Relaxed structures from a DFT study of Ta at the Σ7 (321)[-111] symmetric tilt grain boundary in fcc Rh

They can include metastable forms and reference structures, such as a clean host or a free molecule. Learned potentials proposed many of the starting structures, and made any amorphous part.

A periodic cell (Rh143Ta), relaxed in r2SCAN with the first 24 atoms held:
144
Lattice="8.7772 -4.1051 0 2.1943 8.2103 0 0 0 24.8754" pbc="T T T"
Rh 4.859 -0.434 0.525
Rh 2.664 3.671 0.525
Rh 9.247 3.671 0.525
Rh 2.851 1.184 0.847
Rh 9.433 1.184 0.847
Rh 7.239 5.289 0.847
Rh 9.316 -1.677 1.377
Rh 7.122 2.428 1.377
Rh 4.928 6.534 1.377
Rh 0.515 -0.152 1.903
Rh 7.097 -0.152 1.903
Rh 4.903 3.953 1.903
Rh 3.806 -0.152 22.973
Rh 1.611 3.953 22.973
Rh 8.194 3.953 22.973
Rh 6.025 -1.676 23.498
Rh 3.831 2.429 23.498
Rh 10.413 2.429 23.498
Rh 8.336 -2.921 24.029
Rh 6.142 1.184 24.029
Rh 3.947 5.289 24.029
Rh 1.568 -0.434 24.351
Rh 8.15 -0.434 24.351
Rh 5.956 3.671 24.351
Rh 7.139 -2.771 2.422
Rh 4.945 1.334 2.42
Rh 2.752 5.44 2.426
Rh 4.935 -1.331 2.945
Rh 2.737 2.776 2.946
Rh 9.321 2.775 2.941
Rh 2.738 0.142 3.403
Rh 9.318 0.139 3.405
Rh 7.125 4.244 3.405
Rh 0.556 1.617 3.932
Rh 7.137 1.613 3.932
Rh 4.946 5.716 3.932
Rh 7.145 -1.025 4.445
Rh 4.947 3.077 4.439
Rh 2.759 7.182 4.438
Rh 4.952 0.436 4.958
Rh 2.754 4.537 4.965
Rh 9.34 4.542 4.96
Rh 9.34 1.9 5.438
Rh 4.954 -2.215 5.461
Rh 2.754 1.894 5.466
Rh 2.754 -0.74 5.942
Rh 7.14 3.359 5.948
Rh 9.332 -0.742 5.956
Rh 0.566 0.718 6.464
Rh 7.152 0.738 6.49
Rh 4.955 4.846 6.487
Rh 7.149 -1.894 6.968
Rh 4.948 2.209 6.971
Rh 2.752 6.309 6.968
Rh 4.936 -0.439 7.452
Rh 2.754 3.671 7.473
Rh 9.342 3.663 7.466
Rh 2.755 1.035 7.998
Rh 9.347 1.016 8.008
Rh 7.152 5.13 7.992
Rh 9.346 -1.597 8.522
Rh 7.155 2.489 8.499
Rh 4.976 6.617 8.485
Rh 0.574 -0.148 9.016
Rh 4.969 3.962 9.033
Rh 7.182 -0.137 9.054
Rh 7.163 -2.759 9.483
Rh 4.995 1.311 9.487
Rh 2.772 5.432 9.487
Rh 4.954 -1.329 10
Rh 2.764 2.784 9.997
Rh 9.331 2.766 10.012
Rh 2.789 0.158 10.528
Rh 7.179 4.261 10.535
Ta 9.388 0.136 10.639
Rh 0.561 1.646 11.037
Rh 4.976 5.801 11.034
Rh 7.166 1.688 11.057
Rh 7.026 -1.193 11.58
Rh 4.836 2.9 11.591
Rh 2.635 7.001 11.596
Rh 5.023 0.422 11.913
Rh 2.905 4.543 11.943
Rh 9.413 4.53 11.918
Rh 1.711 0.424 12.966
Rh 8.247 0.448 13.008
Rh 6.089 4.537 12.961
Rh 1.493 2.928 13.247
Rh 3.718 -1.186 13.283
Rh 8.101 2.936 13.304
Rh 6.033 -2.436 13.824
Rh 3.83 1.681 13.806
Rh 1.634 5.776 13.801
Rh 10.437 4.256 14.343
Rh 6.019 0.144 14.363
Rh 3.856 4.249 14.37
Rh 8.201 -1.33 14.873
Rh 6.008 2.77 14.87
Rh 3.817 6.876 14.866
Rh 1.631 1.334 15.378
Rh 8.217 1.337 15.412
Rh 6.028 5.435 15.384
Rh 1.635 3.964 15.842
Rh 3.822 -0.141 15.857
Rh 8.222 3.965 15.859
Rh 6.016 -1.614 16.384
Rh 3.82 2.489 16.38
Rh 10.409 2.491 16.373
Rh 8.211 -3.081 16.886
Rh 6.01 1.026 16.889
Rh 3.822 5.132 16.885
Rh 1.627 -0.433 17.405
Rh 8.21 -0.435 17.409
Rh 6.015 3.671 17.408
Rh 1.627 2.211 17.906
Rh 8.212 2.214 17.915
Rh 6.016 6.316 17.909
Rh 3.83 0.741 18.395
Rh 1.638 4.846 18.391
Rh 8.221 4.846 18.397
Rh 6.016 -0.74 18.931
Rh 3.822 3.365 18.928
Rh 10.406 3.364 18.929
Rh 8.222 -2.21 19.412
Rh 6.026 1.895 19.415
Rh 3.832 6.001 19.41
Rh 1.639 0.435 19.913
Rh 8.222 0.435 19.915
Rh 6.027 4.54 19.913
Rh 3.833 -1.026 20.439
Rh 1.639 3.08 20.436
Rh 8.222 3.079 20.439
Rh 6.026 -2.492 20.944
Rh 3.831 1.614 20.942
Rh 1.638 5.718 20.941
Rh 6.017 0.141 21.469
Rh 3.823 4.247 21.468
Rh 10.405 4.246 21.469
Rh 8.215 -1.332 21.932
Rh 6.019 2.775 21.933
Rh 3.825 6.88 21.931
Rh 1.646 1.331 22.452
Rh 8.229 1.331 22.453
Rh 6.034 5.437 22.453

A periodic cell (Rh143Ta), relaxed in r2SCAN with the first 24 atoms held:
144
Lattice="8.7772 -4.1051 0 2.1943 8.2103 0 0 0 24.8754" pbc="T T T"
Rh 4.859 -0.434 0.525
Rh 2.664 3.671 0.525
Rh 9.247 3.671 0.525
Rh 2.851 1.184 0.847
Rh 9.433 1.184 0.847
Rh 7.239 5.289 0.847
Rh 9.316 -1.677 1.377
Rh 7.122 2.428 1.377
Rh 4.928 6.534 1.377
Rh 0.515 -0.152 1.903
Rh 7.097 -0.152 1.903
Rh 4.903 3.953 1.903
Rh 3.806 -0.152 22.973
Rh 1.611 3.953 22.973
Rh 8.194 3.953 22.973
Rh 6.025 -1.676 23.498
Rh 3.831 2.429 23.498
Rh 10.413 2.429 23.498
Rh 8.336 -2.921 24.029
Rh 6.142 1.184 24.029
Rh 3.947 5.289 24.029
Rh 1.568 -0.434 24.351
Rh 8.15 -0.434 24.351
Rh 5.956 3.671 24.351
Rh 7.134 -2.772 2.42
Rh 4.942 1.334 2.419
Rh 2.747 5.441 2.42
Rh 4.925 -1.329 2.942
Rh 2.733 2.776 2.943
Rh 9.316 2.774 2.945
Rh 2.731 0.144 3.411
Rh 9.314 0.143 3.405
Rh 7.119 4.248 3.403
Rh 0.547 1.615 3.93
Rh 7.132 1.615 3.931
Rh 4.935 5.722 3.934
Rh 7.132 -1.026 4.434
Rh 4.938 3.08 4.436
Rh 2.743 7.183 4.442
Rh 4.941 0.434 4.96
Rh 2.745 4.543 4.96
Rh 9.327 4.541 4.958
Rh 4.939 -2.211 5.46
Rh 2.75 1.896 5.464
Rh 9.331 1.895 5.469
Rh 9.319 -0.739 5.946
Rh 7.126 3.366 5.94
Rh 2.734 -0.742 5.951
Rh 0.553 0.748 6.468
Rh 7.137 0.738 6.477
Rh 4.936 4.846 6.484
Rh 7.129 -1.894 6.961
Rh 4.932 2.21 6.961
Rh 2.736 6.319 6.979
Rh 4.931 -0.438 7.467
Rh 2.73 3.652 7.454
Rh 9.325 3.672 7.466
Rh 2.737 1.017 7.992
Rh 9.327 1.032 7.998
Rh 7.127 5.131 7.989
Rh 9.327 -1.61 8.501
Rh 7.111 2.489 8.473
Rh 4.93 6.593 8.503
Rh 7.147 -0.138 9.016
Rh 4.935 3.967 9.018
Rh 0.567 -0.136 9.058
Rh 7.14 -2.771 9.48
Rh 4.958 1.337 9.478
Rh 2.752 5.454 9.513
Rh 4.929 -1.329 10.008
Rh 2.739 2.771 9.998
Rh 9.333 2.79 10.016
Rh 2.769 0.144 10.529
Rh 7.161 4.247 10.506
Rh 9.367 0.169 10.552
Rh 0.554 1.684 11.059
Rh 7.155 1.672 11.052
Rh 4.939 5.791 11.057
Rh 7.033 -1.141 11.563
Rh 4.865 2.929 11.558
Ta 2.564 7.002 11.705
Rh 5.012 0.442 11.903
Rh 2.83 4.481 11.929
Rh 9.346 4.581 11.892
Rh 1.765 0.453 12.949
Rh 8.297 0.439 12.974
Rh 6.126 4.538 12.958
Rh 3.746 -1.186 13.28
Rh 1.521 2.933 13.341
Rh 8.14 2.925 13.299
Rh 6.048 -2.419 13.838
Rh 3.887 1.7 13.816
Rh 1.653 5.736 13.853
Rh 6.065 0.155 14.338
Rh 10.458 4.247 14.293
Rh 3.876 4.257 14.347
Rh 8.22 -1.332 14.885
Rh 6.043 2.777 14.864
Rh 3.838 6.881 14.852
Rh 1.657 1.325 15.395
Rh 8.237 1.323 15.4
Rh 6.045 5.438 15.383
Rh 3.851 -0.139 15.847
Rh 8.246 3.963 15.847
Rh 1.656 3.94 15.893
Rh 6.035 -1.612 16.386
Rh 3.848 2.492 16.378
Rh 10.428 2.492 16.375
Rh 8.232 -3.086 16.885
Rh 6.032 1.024 16.886
Rh 3.84 5.133 16.884
Rh 1.642 -0.439 17.406
Rh 8.225 -0.438 17.417
Rh 6.034 3.672 17.405
Rh 1.645 2.202 17.919
Rh 8.228 2.212 17.908
Rh 6.03 6.315 17.908
Rh 3.848 0.738 18.391
Rh 1.652 4.848 18.4
Rh 8.235 4.844 18.39
Rh 6.029 -0.743 18.931
Rh 3.838 3.365 18.929
Rh 10.42 3.364 18.93
Rh 8.232 -2.214 19.416
Rh 6.039 1.895 19.411
Rh 3.844 5.998 19.416
Rh 1.651 0.433 19.913
Rh 8.231 0.436 19.917
Rh 6.039 4.54 19.913
Rh 3.841 -1.026 20.438
Rh 1.649 3.079 20.439
Rh 8.232 3.079 20.437
Rh 6.033 -2.492 20.943
Rh 3.84 1.613 20.942
Rh 1.645 5.718 20.946
Rh 6.023 0.141 21.469
Rh 3.829 4.246 21.471
Rh 10.411 4.246 21.471
Rh 8.219 -1.331 21.931
Rh 6.025 2.775 21.931
Rh 3.831 6.879 21.932
Rh 1.65 1.331 22.451
Rh 8.232 1.333 22.453
Rh 6.038 5.437 22.452

A periodic cell (Rh143Ta), relaxed in r2SCAN with the first 24 atoms held:
144
Lattice="8.7772 -4.1051 0 2.1943 8.2103 0 0 0 24.8754" pbc="T T T"
Rh 4.859 -0.434 0.525
Rh 2.664 3.671 0.525
Rh 9.247 3.671 0.525
Rh 2.851 1.184 0.847
Rh 9.433 1.184 0.847
Rh 7.239 5.289 0.847
Rh 9.316 -1.677 1.377
Rh 7.122 2.428 1.377
Rh 4.928 6.534 1.377
Rh 0.515 -0.152 1.903
Rh 7.097 -0.152 1.903
Rh 4.903 3.953 1.903
Rh 3.806 -0.152 22.973
Rh 1.611 3.953 22.973
Rh 8.194 3.953 22.973
Rh 6.025 -1.676 23.498
Rh 3.831 2.429 23.498
Rh 10.413 2.429 23.498
Rh 8.336 -2.921 24.029
Rh 6.142 1.184 24.029
Rh 3.947 5.289 24.029
Rh 1.568 -0.434 24.351
Rh 8.15 -0.434 24.351
Rh 5.956 3.671 24.351
Rh 7.136 -2.769 2.419
Rh 4.94 1.332 2.423
Rh 2.748 5.435 2.421
Rh 4.93 -1.329 2.949
Rh 2.734 2.774 2.947
Rh 9.326 2.774 2.945
Rh 2.731 0.143 3.404
Rh 9.313 0.139 3.411
Rh 7.12 4.247 3.404
Rh 0.545 1.615 3.938
Rh 7.138 1.624 3.905
Rh 4.939 5.716 3.933
Rh 7.132 -1.024 4.444
Rh 4.941 3.076 4.445
Rh 2.746 7.181 4.437
Rh 9.326 4.52 4.947
Rh 4.938 0.435 4.965
Rh 2.746 4.539 4.971
Rh 4.943 -2.211 5.463
Rh 2.746 1.894 5.472
Rh 9.328 1.889 5.47
Rh 2.72 -0.745 5.934
Rh 9.318 -0.741 5.955
Rh 7.129 3.364 5.95
Rh 0.551 0.741 6.488
Rh 7.134 0.74 6.495
Rh 4.949 4.846 6.493
Rh 7.128 -1.89 6.97
Rh 4.935 2.208 6.976
Rh 2.758 6.328 6.966
Rh 4.944 -0.432 7.48
Rh 2.738 3.667 7.48
Rh 9.319 3.667 7.473
Rh 2.759 1.014 7.996
Rh 9.318 1.023 8.002
Rh 7.129 5.159 7.996
Rh 9.317 -1.618 8.503
Rh 7.128 2.501 8.505
Rh 4.936 6.598 8.506
Rh 0.557 -0.146 9.028
Rh 4.941 3.968 9.04
Ta 7.137 -0.138 9.051
Rh 7.13 -2.783 9.489
Rh 4.945 1.329 9.501
Rh 2.746 5.437 9.496
Rh 4.928 -1.333 10.021
Rh 9.31 2.748 10.037
Rh 2.715 2.793 10.022
Rh 2.771 0.151 10.536
Rh 7.163 4.258 10.542
Rh 9.348 0.146 10.556
Rh 0.559 1.666 11.06
Rh 7.126 1.668 11.067
Rh 4.929 5.773 11.075
Rh 7.078 -1.149 11.588
Rh 4.811 2.91 11.61
Rh 2.626 7.029 11.593
Rh 5.013 0.425 11.925
Rh 2.842 4.549 11.939
Rh 9.4 4.55 11.915
Rh 1.733 0.429 12.965
Rh 8.323 0.453 12.99
Rh 6.119 4.527 12.962
Rh 3.731 -1.198 13.286
Rh 1.537 2.917 13.277
Rh 8.15 2.946 13.325
Rh 6.039 -2.446 13.834
Rh 3.853 1.674 13.826
Rh 1.666 5.785 13.832
Rh 6.073 0.149 14.341
Rh 3.88 4.252 14.348
Rh 10.463 4.262 14.34
Rh 8.227 -1.332 14.868
Rh 6.037 2.769 14.868
Rh 3.843 6.878 14.871
Rh 1.658 1.33 15.386
Rh 8.245 1.329 15.401
Rh 6.044 5.433 15.39
Rh 1.662 3.962 15.849
Rh 3.856 -0.143 15.851
Rh 8.243 3.963 15.862
Rh 6.038 -1.613 16.378
Rh 3.846 2.491 16.379
Rh 10.43 2.494 16.382
Rh 8.232 -3.078 16.883
Rh 6.035 1.024 16.883
Rh 3.841 5.129 16.883
Rh 1.647 -0.435 17.408
Rh 8.228 -0.436 17.411
Rh 6.034 3.669 17.409
Rh 1.645 2.21 17.908
Rh 8.228 2.212 17.913
Rh 6.034 6.315 17.909
Rh 3.848 0.74 18.392
Rh 1.653 4.845 18.392
Rh 8.237 4.846 18.392
Rh 6.031 -0.742 18.93
Rh 3.837 3.363 18.928
Rh 10.421 3.365 18.93
Rh 8.234 -2.212 19.413
Rh 6.04 1.894 19.413
Rh 3.846 5.999 19.412
Rh 1.651 0.434 19.914
Rh 8.233 0.433 19.915
Rh 6.04 4.539 19.914
Rh 3.844 -1.027 20.437
Rh 1.649 3.079 20.436
Rh 8.233 3.08 20.438
Rh 6.035 -2.492 20.944
Rh 3.84 1.613 20.942
Rh 1.646 5.717 20.942
Rh 6.023 0.141 21.47
Rh 3.829 4.246 21.469
Rh 10.412 4.246 21.47
Rh 8.22 -1.331 21.931
Rh 6.026 2.775 21.931
Rh 3.83 6.88 21.931
Rh 1.65 1.332 22.453
Rh 8.233 1.331 22.451
Rh 6.039 5.437 22.453

A periodic cell (Rh143Ta), relaxed in r2SCAN with the first 24 atoms held:
144
Lattice="8.7772 -4.1051 0 2.1943 8.2103 0 0 0 24.8754" pbc="T T T"
Rh 4.859 -0.434 0.525
Rh 2.664 3.671 0.525
Rh 9.247 3.671 0.525
Rh 2.851 1.184 0.847
Rh 9.433 1.184 0.847
Rh 7.239 5.289 0.847
Rh 9.316 -1.677 1.377
Rh 7.122 2.428 1.377
Rh 4.928 6.534 1.377
Rh 0.515 -0.152 1.903
Rh 7.097 -0.152 1.903
Rh 4.903 3.953 1.903
Rh 3.806 -0.152 22.973
Rh 1.611 3.953 22.973
Rh 8.194 3.953 22.973
Rh 6.025 -1.676 23.498
Rh 3.831 2.429 23.498
Rh 10.413 2.429 23.498
Rh 8.336 -2.921 24.029
Rh 6.142 1.184 24.029
Rh 3.947 5.289 24.029
Rh 1.568 -0.434 24.351
Rh 8.15 -0.434 24.351
Rh 5.956 3.671 24.351
Rh 7.136 -2.774 2.422
Rh 4.944 1.336 2.418
Rh 2.748 5.438 2.421
Rh 4.931 -1.334 2.944
Rh 2.735 2.777 2.943
Rh 9.316 2.774 2.945
Rh 2.74 0.142 3.404
Rh 9.317 0.142 3.41
Rh 7.122 4.246 3.408
Rh 0.552 1.614 3.935
Rh 7.133 1.615 3.93
Rh 4.939 5.718 3.936
Rh 7.138 -1.031 4.437
Rh 4.939 3.08 4.442
Rh 2.75 7.192 4.418
Rh 4.948 0.434 4.956
Rh 2.747 4.54 4.964
Rh 9.335 4.536 4.969
Rh 2.749 1.873 5.448
Rh 4.945 -2.212 5.468
Rh 9.333 1.895 5.468
Rh 2.743 -0.741 5.945
Rh 9.328 -0.739 5.948
Rh 7.13 3.362 5.954
Rh 0.561 0.741 6.491
Rh 7.123 0.736 6.463
Rh 4.944 4.846 6.486
Rh 7.141 -1.896 6.973
Rh 4.935 2.212 6.966
Rh 2.748 6.314 6.98
Rh 4.956 -0.422 7.461
Rh 2.742 3.672 7.477
Rh 9.33 3.665 7.477
Rh 2.742 1.023 7.995
Rh 9.331 1.028 8.007
Rh 7.137 5.127 8
Rh 9.333 -1.582 8.5
Rh 7.157 2.475 8.496
Rh 4.944 6.596 8.498
Rh 0.563 -0.146 9.045
Rh 7.149 -0.141 9.03
Rh 4.941 3.963 9.021
Rh 7.146 -2.772 9.501
Rh 4.952 1.331 9.486
Ta 2.77 5.444 9.532
Rh 4.944 -1.32 9.997
Rh 2.739 2.774 10.01
Rh 9.323 2.782 10.01
Rh 2.774 0.129 10.542
Rh 9.361 0.145 10.549
Rh 7.137 4.271 10.551
Rh 0.552 1.669 11.06
Rh 7.146 1.676 11.052
Rh 4.979 5.789 11.052
Rh 6.989 -1.205 11.622
Rh 4.837 2.927 11.574
Rh 2.603 7.006 11.647
Rh 5.01 0.437 11.912
Rh 9.39 4.533 11.92
Rh 2.841 4.508 11.966
Rh 1.743 0.431 12.958
Rh 8.294 0.428 12.961
Rh 6.097 4.532 12.983
Rh 3.735 -1.182 13.3
Rh 1.496 2.898 13.283
Rh 8.103 2.912 13.284
Rh 6.034 -2.438 13.827
Rh 3.847 1.691 13.817
Rh 1.639 5.772 13.832
Rh 6.053 0.148 14.338
Rh 10.452 4.254 14.338
Rh 3.879 4.26 14.383
Rh 8.211 -1.333 14.873
Rh 6.024 2.763 14.876
Rh 3.831 6.88 14.863
Rh 1.649 1.332 15.384
Rh 8.23 1.327 15.388
Rh 6.04 5.437 15.396
Rh 8.238 3.961 15.849
Rh 3.845 -0.137 15.856
Rh 1.651 3.959 15.851
Rh 6.029 -1.615 16.38
Rh 3.835 2.49 16.383
Rh 10.419 2.491 16.377
Rh 8.223 -3.081 16.884
Rh 6.027 1.022 16.884
Rh 3.832 5.133 16.889
Rh 1.637 -0.435 17.406
Rh 8.221 -0.436 17.409
Rh 6.028 3.669 17.41
Rh 1.637 2.208 17.91
Rh 8.22 2.208 17.908
Rh 6.026 6.316 17.912
Rh 3.841 0.739 18.394
Rh 1.646 4.845 18.394
Rh 8.23 4.844 18.392
Rh 6.025 -0.742 18.929
Rh 3.83 3.364 18.931
Rh 10.414 3.364 18.927
Rh 8.228 -2.212 19.412
Rh 6.034 1.893 19.412
Rh 3.84 6 19.413
Rh 1.646 0.433 19.913
Rh 8.228 0.434 19.914
Rh 6.035 4.539 19.914
Rh 3.839 -1.027 20.439
Rh 1.645 3.079 20.437
Rh 8.228 3.078 20.436
Rh 6.031 -2.493 20.942
Rh 3.836 1.613 20.943
Rh 1.642 5.718 20.942
Rh 6.021 0.14 21.469
Rh 3.826 4.246 21.468
Rh 10.409 4.245 21.469
Rh 8.217 -1.332 21.931
Rh 6.023 2.774 21.931
Rh 3.828 6.88 21.932
Rh 1.648 1.332 22.452
Rh 8.231 1.332 22.452
Rh 6.036 5.437 22.453

A periodic cell (Rh143Ta), relaxed in r2SCAN with the first 24 atoms held:
144
Lattice="8.7772 -4.1051 0 2.1943 8.2103 0 0 0 24.8754" pbc="T T T"
Rh 4.859 -0.434 0.525
Rh 2.664 3.671 0.525
Rh 9.247 3.671 0.525
Rh 2.851 1.184 0.847
Rh 9.433 1.184 0.847
Rh 7.239 5.289 0.847
Rh 9.316 -1.677 1.377
Rh 7.122 2.428 1.377
Rh 4.928 6.534 1.377
Rh 0.515 -0.152 1.903
Rh 7.097 -0.152 1.903
Rh 4.903 3.953 1.903
Rh 3.806 -0.152 22.973
Rh 1.611 3.953 22.973
Rh 8.194 3.953 22.973
Rh 6.025 -1.676 23.498
Rh 3.831 2.429 23.498
Rh 10.413 2.429 23.498
Rh 8.336 -2.921 24.029
Rh 6.142 1.184 24.029
Rh 3.947 5.289 24.029
Rh 1.568 -0.434 24.351
Rh 8.15 -0.434 24.351
Rh 5.956 3.671 24.351
Rh 7.138 -2.774 2.421
Rh 4.943 1.332 2.424
Rh 2.748 5.437 2.42
Rh 4.931 -1.333 2.944
Rh 2.735 2.768 2.945
Rh 9.317 2.771 2.946
Rh 2.734 0.139 3.404
Rh 9.314 0.136 3.405
Rh 7.123 4.241 3.406
Rh 0.553 1.611 3.938
Rh 7.134 1.609 3.936
Rh 4.947 5.716 3.935
Rh 7.138 -1.031 4.437
Rh 4.94 3.073 4.444
Rh 2.749 7.18 4.439
Rh 2.752 4.546 4.929
Rh 4.943 0.429 4.966
Rh 9.335 4.53 4.961
Rh 4.948 -2.219 5.462
Rh 2.75 1.891 5.47
Rh 9.337 1.882 5.468
Rh 2.741 -0.763 5.935
Rh 9.328 -0.749 5.955
Rh 7.129 3.354 5.952
Rh 0.562 0.733 6.482
Rh 7.145 0.729 6.494
Rh 4.945 4.832 6.489
Rh 7.118 -1.91 6.956
Rh 4.938 2.194 6.971
Rh 2.748 6.303 6.973
Rh 4.939 -0.448 7.468
Rh 2.746 3.655 7.489
Rh 9.333 3.659 7.472
Rh 2.749 1.029 8.005
Rh 9.337 1.013 8.002
Rh 7.154 5.134 7.986
Rh 9.342 -1.612 8.51
Rh 7.138 2.479 8.504
Rh 4.945 6.587 8.499
Rh 7.172 -0.164 9.03
Rh 0.564 -0.13 9.018
Rh 4.946 3.938 9.01
Rh 7.146 -2.784 9.494
Rh 4.95 1.31 9.497
Rh 2.766 5.412 9.502
Rh 4.942 -1.341 10.005
Rh 9.324 2.766 10.005
Ta 2.751 2.761 10.093
Rh 7.166 4.242 10.536
Rh 2.762 0.134 10.551
Rh 9.366 0.15 10.556
Rh 4.971 5.722 11.04
Rh 0.56 1.65 11.062
Rh 7.137 1.672 11.06
Rh 7.021 -1.207 11.592
Rh 4.864 2.909 11.596
Rh 2.643 7.051 11.565
Rh 5.02 0.421 11.916
Rh 9.387 4.509 11.925
Rh 2.878 4.583 11.965
Rh 1.723 0.43 12.983
Rh 8.297 0.433 12.965
Rh 6.117 4.563 12.982
Rh 3.72 -1.175 13.291
Rh 1.531 2.925 13.267
Rh 8.093 2.914 13.285
Rh 6.043 -2.416 13.822
Rh 3.845 1.682 13.816
Rh 1.629 5.794 13.831
Rh 6.058 0.158 14.342
Rh 10.447 4.266 14.347
Rh 3.874 4.263 14.36
Rh 8.221 -1.325 14.865
Rh 6.017 2.781 14.871
Rh 3.822 6.881 14.869
Rh 1.645 1.343 15.386
Rh 8.222 1.339 15.387
Rh 6.037 5.449 15.395
Rh 1.65 3.973 15.847
Rh 3.844 -0.132 15.852
Rh 8.232 3.971 15.85
Rh 6.03 -1.606 16.379
Rh 3.831 2.494 16.38
Rh 10.415 2.498 16.379
Rh 8.22 -3.072 16.883
Rh 6.025 1.031 16.885
Rh 3.831 5.137 16.887
Rh 1.636 -0.427 17.407
Rh 8.22 -0.429 17.406
Rh 6.024 3.677 17.409
Rh 1.636 2.217 17.909
Rh 8.219 2.215 17.907
Rh 6.026 6.322 17.91
Rh 3.839 0.745 18.393
Rh 1.646 4.851 18.392
Rh 8.229 4.851 18.392
Rh 6.025 -0.736 18.928
Rh 3.829 3.368 18.929
Rh 10.412 3.369 18.928
Rh 8.227 -2.207 19.412
Rh 6.033 1.898 19.413
Rh 3.839 6.005 19.413
Rh 1.644 0.438 19.913
Rh 8.228 0.438 19.913
Rh 6.033 4.544 19.914
Rh 3.839 -1.023 20.438
Rh 1.644 3.083 20.437
Rh 8.227 3.083 20.436
Rh 6.03 -2.49 20.942
Rh 3.835 1.616 20.942
Rh 1.641 5.721 20.941
Rh 6.02 0.143 21.469
Rh 3.826 4.248 21.469
Rh 10.408 4.248 21.469
Rh 8.217 -1.329 21.931
Rh 6.022 2.776 21.931
Rh 3.828 6.882 21.931
Rh 1.648 1.333 22.452
Rh 8.231 1.333 22.451
Rh 6.036 5.438 22.453

A periodic cell (Rh143Ta), relaxed in r2SCAN with the first 24 atoms held:
144
Lattice="8.7772 -4.1051 0 2.1943 8.2103 0 0 0 24.8754" pbc="T T T"
Rh 4.859 -0.434 0.525
Rh 2.664 3.671 0.525
Rh 9.247 3.671 0.525
Rh 2.851 1.184 0.847
Rh 9.433 1.184 0.847
Rh 7.239 5.289 0.847
Rh 9.316 -1.677 1.377
Rh 7.122 2.428 1.377
Rh 4.928 6.534 1.377
Rh 0.515 -0.152 1.903
Rh 7.097 -0.152 1.903
Rh 4.903 3.953 1.903
Rh 3.806 -0.152 22.973
Rh 1.611 3.953 22.973
Rh 8.194 3.953 22.973
Rh 6.025 -1.676 23.498
Rh 3.831 2.429 23.498
Rh 10.413 2.429 23.498
Rh 8.336 -2.921 24.029
Rh 6.142 1.184 24.029
Rh 3.947 5.289 24.029
Rh 1.568 -0.434 24.351
Rh 8.15 -0.434 24.351
Rh 5.956 3.671 24.351
Rh 7.135 -2.772 2.421
Rh 4.939 1.336 2.421
Rh 2.747 5.44 2.421
Rh 4.926 -1.327 2.943
Rh 2.732 2.779 2.949
Rh 9.315 2.778 2.945
Rh 2.729 0.145 3.407
Rh 9.311 0.143 3.4
Rh 7.118 4.249 3.406
Rh 0.544 1.616 3.933
Rh 7.127 1.616 3.933
Rh 4.934 5.724 3.931
Rh 7.126 -1.023 4.438
Rh 4.937 3.081 4.437
Rh 2.741 7.191 4.438
Rh 4.935 0.44 4.963
Rh 2.747 4.546 4.96
Rh 9.326 4.547 4.967
Rh 4.936 -2.204 5.458
Rh 2.738 1.898 5.467
Rh 9.323 1.9 5.461
Rh 9.317 -0.726 5.919
Rh 7.122 3.366 5.945
Rh 2.728 -0.734 5.95
Rh 0.547 0.746 6.493
Rh 7.134 0.741 6.489
Rh 4.935 4.852 6.479
Rh 7.123 -1.887 6.971
Rh 4.928 2.216 6.969
Rh 2.729 6.305 6.957
Rh 4.925 -0.431 7.471
Rh 2.729 3.676 7.47
Rh 9.318 3.682 7.468
Rh 2.73 1.034 7.996
Rh 9.318 1.031 7.993
Rh 7.1 5.136 7.974
Rh 9.311 -1.61 8.514
Rh 7.126 2.498 8.499
Rh 4.918 6.609 8.501
Rh 7.134 -0.136 9.038
Rh 4.949 3.984 9.011
Rh 0.55 -0.117 9.057
Rh 7.135 -2.761 9.498
Rh 4.939 1.336 9.489
Rh 2.74 5.442 9.493
Rh 4.928 -1.329 9.998
Rh 2.725 2.771 10.01
Rh 9.312 2.818 9.994
Rh 2.748 0.166 10.541
Rh 9.348 0.161 10.543
Rh 7.141 4.266 10.52
Ta 0.552 1.712 11.114
Rh 7.141 1.688 11.071
Rh 4.951 5.787 11.063
Rh 6.958 -1.19 11.616
Rh 4.827 2.937 11.579
Rh 2.612 7.023 11.602
Rh 4.986 0.466 11.91
Rh 2.832 4.534 11.91
Rh 9.367 4.519 11.915
Rh 1.77 0.432 12.98
Rh 8.317 0.406 12.964
Rh 6.132 4.518 12.963
Rh 3.761 -1.209 13.275
Rh 1.57 2.931 13.319
Rh 8.13 2.883 13.311
Rh 6.055 -2.446 13.831
Rh 3.867 1.679 13.838
Rh 1.667 5.753 13.826
Rh 6.075 0.137 14.333
Rh 10.476 4.246 14.327
Rh 3.89 4.252 14.346
Rh 8.24 -1.346 14.87
Rh 6.046 2.764 14.879
Rh 3.848 6.852 14.869
Rh 1.666 1.324 15.393
Rh 8.247 1.31 15.396
Rh 6.06 5.425 15.388
Rh 3.86 -0.151 15.846
Rh 1.668 3.96 15.884
Rh 8.256 3.951 15.855
Rh 6.046 -1.623 16.383
Rh 3.853 2.484 16.383
Rh 10.436 2.485 16.375
Rh 8.239 -3.09 16.879
Rh 6.041 1.013 16.882
Rh 3.851 5.123 16.887
Rh 1.652 -0.444 17.408
Rh 8.233 -0.445 17.41
Rh 6.042 3.662 17.41
Rh 1.65 2.203 17.918
Rh 8.233 2.202 17.911
Rh 6.04 6.309 17.908
Rh 3.851 0.733 18.392
Rh 1.658 4.841 18.399
Rh 8.243 4.838 18.393
Rh 6.036 -0.748 18.931
Rh 3.843 3.36 18.93
Rh 10.425 3.359 18.928
Rh 8.237 -2.218 19.413
Rh 6.043 1.888 19.412
Rh 3.851 5.994 19.414
Rh 1.654 0.429 19.915
Rh 8.237 0.429 19.915
Rh 6.044 4.535 19.914
Rh 3.846 -1.03 20.437
Rh 1.653 3.075 20.441
Rh 8.236 3.075 20.436
Rh 6.037 -2.496 20.943
Rh 3.843 1.609 20.942
Rh 1.648 5.714 20.942
Rh 6.026 0.138 21.469
Rh 3.832 4.244 21.471
Rh 10.414 4.242 21.47
Rh 8.221 -1.333 21.931
Rh 6.027 2.772 21.931
Rh 3.833 6.877 21.931
Rh 1.651 1.33 22.452
Rh 8.234 1.331 22.453
Rh 6.04 5.436 22.453
